Calculated properties

compound & symmetry & functional & bulk modulus B [GPa] & expt. \\
\hline
Mo$_{3}$ReSb$_{4}$O$_{4}$F$_{36}$ & P1 & r2SCAN+rVV10 & 18 & - \\
Rb$_{2}$Zn$_{3}$SiAs$_{4}$ & C222 & r2SCAN+rVV10 & 36 & - \\
Fe$_{7}$Ti$_{3}$O$_{15}$ & Cc & r2SCAN & 199 & - \\
KNi3Ge2 & P63/mmc & r2SCAN & 67 & - \\
HfTa$_{7}$Nb$_{8}$C$_{16}$ & P$\bar{1}$ & r2SCAN & 319 & - \\
K$_{5}$CuSb$_{2}$ & R$\bar{3}$m & r2SCAN & 17 & - \\
RaCaO$_{2}$ & Pnma & r2SCAN & 77 & - \\
4H-silver & - & r2SCAN & 103 & Ag (fcc, Fm-3m): bulk modulus 101 GPa (298 K) \\